DFT results

With r2SCAN+SOC, we obtain for NaFr₃Br₄ in Cmmm, no. 65 a spin splitting ΔEVB of 0.00 meV, a linear-in-k valence-band spin-splitting parameter of 0.00 eV Å, a SOC-induced conduction-band spin splitting of 0.00 meV and a spin-splitting parameter α of the conduction band of 0.00 eV Å.

Calculations on ordered KNa₀.₅Li₀.₅Te in Ibam, no. 72 with r2SCAN+SOC yield a spin splitting ΔEVB of 0.00 meV, a linear-in-k valence-band spin-splitting parameter of 0.00 eV Å, a SOC-induced conduction-band spin splitting of 0.00 meV and a spin-splitting parameter α of the conduction band of 0.00 eV Å.

With r2SCAN+SOC, we obtain for PbSrGeO₅ in C2/c, no. 15 a spin splitting ΔEVB of 0.00 meV, a linear-in-k valence-band spin-splitting parameter of 0.00 eV Å, a SOC-induced conduction-band spin splitting of 0.00 meV and a spin-splitting parameter α of the conduction band of 0.00 eV Å.

Calculations on C₈H₁₀BLiO₁₀ in P1̄, no. 2 with r2SCAN+SOC yield a spin splitting ΔEVB of 0.00 meV, a linear-in-k valence-band spin-splitting parameter of 0.00 eV Å, a SOC-induced conduction-band spin splitting of 0.00 meV and a spin-splitting parameter α of the conduction band of 0.00 eV Å.

Calculations on Sc₂TeO₆ in P4₂/mnm, no. 136 with r2SCAN+SOC yield a spin splitting ΔEVB of 0.00 meV, a linear-in-k valence-band spin-splitting parameter of 0.00 eV Å, a SOC-induced conduction-band spin splitting of 0.00 meV and a spin-splitting parameter α of the conduction band of 0.00 eV Å.

Calculations on Sn₂Ca₅As₆ in Pbam, no. 55 with r2SCAN+SOC yield a spin splitting ΔEVB of 0.00 meV, a linear-in-k valence-band spin-splitting parameter of 0.00 eV Å, a SOC-induced conduction-band spin splitting of 0.00 meV and a spin-splitting parameter α of the conduction band of 0.00 eV Å.

With r2SCAN+SOC, we obtain for Si(NH2)2F2 in C2/m a spin splitting ΔEVB of 0.00 meV, a linear-in-k valence-band spin-splitting parameter of 0.00 eV Å, a SOC-induced conduction-band spin splitting of 0.00 meV and a spin-splitting parameter α of the conduction band of 0.00 eV Å.

With r2SCAN+SOC, we obtain for InZnF₅ in C2/c, no. 15 a spin splitting ΔEVB of 0.00 meV, a linear-in-k valence-band spin-splitting parameter of 0.00 eV Å, a SOC-induced conduction-band spin splitting of 0.00 meV and a spin-splitting parameter α of the conduction band of 0.00 eV Å.

With r2SCAN+SOC, we obtain for CaAcPH2 in Cmcm a spin splitting ΔEVB of 0.00 meV, a linear-in-k valence-band spin-splitting parameter of 0.00 eV Å, a SOC-induced conduction-band spin splitting of 0.00 meV and a spin-splitting parameter α of the conduction band of 0.00 eV Å.

Calculations on SnF₄ in I4₁/amd, no. 141 with r2SCAN+SOC yield a spin splitting ΔEVB of 0.00 meV, a linear-in-k valence-band spin-splitting parameter of 0.00 eV Å, a SOC-induced conduction-band spin splitting of 0.00 meV and a spin-splitting parameter α of the conduction band of 0.00 eV Å.

Calculations on Ba3Lu2UO9 in P-3m1 with r2SCAN+SOC yield a spin splitting ΔEVB of 0.00 meV, a linear-in-k valence-band spin-splitting parameter of 0.00 eV Å, a SOC-induced conduction-band spin splitting of 0.00 meV and a spin-splitting parameter α of the conduction band of 0.00 eV Å.

With r2SCAN+SOC, we obtain for Np₃LiRb₂O₁₂ in R3̄m, no. 166 a spin splitting ΔEVB of 0.00 meV, a linear-in-k valence-band spin-splitting parameter of 0.00 eV Å, a SOC-induced conduction-band spin splitting of 0.00 meV and a spin-splitting parameter α of the conduction band of 0.00 eV Å.

Calculations on Ca₂SbAt in R3̄m, no. 166 with r2SCAN+SOC yield a spin splitting ΔEVB of 0.00 meV, a linear-in-k valence-band spin-splitting parameter of 0.00 eV Å, a SOC-induced conduction-band spin splitting of 0.00 meV and a spin-splitting parameter α of the conduction band of 0.00 eV Å.

With r2SCAN+SOC, we obtain for CuYS₂ in P2₁/c, no. 14 a spin splitting ΔEVB of 0.00 meV, a linear-in-k valence-band spin-splitting parameter of 0.00 eV Å, a SOC-induced conduction-band spin splitting of 0.00 meV and a spin-splitting parameter α of the conduction band of 0.00 eV Å.

With r2SCAN+SOC, we obtain for Ag₂CsI₃ in Pnma, no. 62 a spin splitting ΔEVB of 0.00 meV, a linear-in-k valence-band spin-splitting parameter of 0.00 eV Å, a SOC-induced conduction-band spin splitting of 0.00 meV and a spin-splitting parameter α of the conduction band of 0.00 eV Å.

Calculations on CuAuCl4 in C2/c with r2SCAN+SOC yield a spin splitting ΔEVB of 0.00 meV, a linear-in-k valence-band spin-splitting parameter of 0.00 eV Å, a SOC-induced conduction-band spin splitting of 0.00 meV and a spin-splitting parameter α of the conduction band of 0.00 eV Å.

With r2SCAN+SOC, we obtain for CdNaP in Pnma, no. 62 a spin splitting ΔEVB of 0.00 meV, a linear-in-k valence-band spin-splitting parameter of 0.00 eV Å, a SOC-induced conduction-band spin splitting of 0.00 meV and a spin-splitting parameter α of the conduction band of 0.00 eV Å.

Calculations on beta-MoO₃ in P2₁/c, no. 14 with r2SCAN+SOC yield a spin splitting ΔEVB of 0.00 meV, a linear-in-k valence-band spin-splitting parameter of 0.00 eV Å, a SOC-induced conduction-band spin splitting of 0.00 meV and a spin-splitting parameter α of the conduction band of 0.00 eV Å.

Calculations on NbCeRbO₅ in C2/c, no. 15 with r2SCAN+SOC yield a spin splitting ΔEVB of 0.00 meV, a linear-in-k valence-band spin-splitting parameter of 0.00 eV Å, a SOC-induced conduction-band spin splitting of 0.00 meV and a spin-splitting parameter α of the conduction band of 0.00 eV Å.

With r2SCAN+SOC, we obtain for Hg₂P₂Se₆ in C2/c, no. 15 a spin splitting ΔEVB of 0.00 meV, a linear-in-k valence-band spin-splitting parameter of 0.00 eV Å, a SOC-induced conduction-band spin splitting of 0.00 meV and a spin-splitting parameter α of the conduction band of 0.00 eV Å.

Calculations on C14H8Br6 in P-1 with r2SCAN+SOC yield a spin splitting ΔEVB of 0.00 meV, a linear-in-k valence-band spin-splitting parameter of 0.00 eV Å, a SOC-induced conduction-band spin splitting of 0.00 meV and a spin-splitting parameter α of the conduction band of 0.00 eV Å.

Calculations on C₆H₄N₃Cl in P1̄, no. 2 with r2SCAN+SOC yield a spin splitting ΔEVB of 0.00 meV, a linear-in-k valence-band spin-splitting parameter of 0.00 eV Å, a SOC-induced conduction-band spin splitting of 0.00 meV and a spin-splitting parameter α of the conduction band of 0.00 eV Å.

With r2SCAN+SOC, we obtain for HgCsAsO₄ in P1̄, no. 2 a spin splitting ΔEVB of 0.00 meV, a linear-in-k valence-band spin-splitting parameter of 0.00 eV Å, a SOC-induced conduction-band spin splitting of 0.00 meV and a spin-splitting parameter α of the conduction band of 0.00 eV Å.

Calculations on In₂SrBa₂As₄ in C2/m, no. 12 with r2SCAN+SOC yield a spin splitting ΔEVB of 0.00 meV, a linear-in-k valence-band spin-splitting parameter of 0.00 eV Å, a SOC-induced conduction-band spin splitting of 0.00 meV and a spin-splitting parameter α of the conduction band of 0.00 eV Å.

With r2SCAN+SOC, we obtain for BaB₂S₆ in Cmce, no. 64 a spin splitting ΔEVB of 0.00 meV, a linear-in-k valence-band spin-splitting parameter of 0.00 eV Å, a SOC-induced conduction-band spin splitting of 0.00 meV and a spin-splitting parameter α of the conduction band of 0.00 eV Å.

With r2SCAN+SOC, we obtain for TaCu₃Te₃Se in R3m, no. 160 a spin splitting ΔEVB of 6 meV, a linear-in-k valence-band spin-splitting parameter of 0.26 eV Å, a SOC-induced conduction-band spin splitting of 49 meV and a spin-splitting parameter α of the conduction band of 0.51 eV Å.

With r2SCAN+SOC, we obtain for C₁₄H₁₈Cl₂N₂PdS₂ in P2₁/c, no. 14 a spin splitting ΔEVB of 0.00 meV, a linear-in-k valence-band spin-splitting parameter of 0.00 eV Å, a SOC-induced conduction-band spin splitting of 0.00 meV and a spin-splitting parameter α of the conduction band of 0.00 eV Å.

With r2SCAN+SOC, we obtain for Ga₂Fr₂As₂O in C2/m, no. 12 a spin splitting ΔEVB of 0.00 meV, a linear-in-k valence-band spin-splitting parameter of 0.00 eV Å, a SOC-induced conduction-band spin splitting of 0.00 meV and a spin-splitting parameter α of the conduction band of 0.00 eV Å.

Calculations on AuYSe₂ in Ima2, no. 46 with r2SCAN+SOC yield a spin splitting ΔEVB of 48 meV, a linear-in-k valence-band spin-splitting parameter of 0.38 eV Å, a SOC-induced conduction-band spin splitting of 83 meV and a spin-splitting parameter α of the conduction band of 1.4 eV Å.

Calculations on GaZnBaF₇ in P2₁/c, no. 14 with r2SCAN+SOC yield a spin splitting ΔEVB of 0.00 meV, a linear-in-k valence-band spin-splitting parameter of 0.00 eV Å, a SOC-induced conduction-band spin splitting of 0.00 meV and a spin-splitting parameter α of the conduction band of 0.00 eV Å.

Calculations on Sr₂K₃SbO₆ in C2/m, no. 12 with r2SCAN+SOC yield a spin splitting ΔEVB of 0.00 meV, a linear-in-k valence-band spin-splitting parameter of 0.00 eV Å, a SOC-induced conduction-band spin splitting of 0.00 meV and a spin-splitting parameter α of the conduction band of 0.00 eV Å.

Calculations on C6H17Cl2N3O5Pt in P-1 with r2SCAN+SOC yield a spin splitting ΔEVB of 0.00 meV, a linear-in-k valence-band spin-splitting parameter of 0.00 eV Å, a SOC-induced conduction-band spin splitting of 0.00 meV and a spin-splitting parameter α of the conduction band of 0.00 eV Å.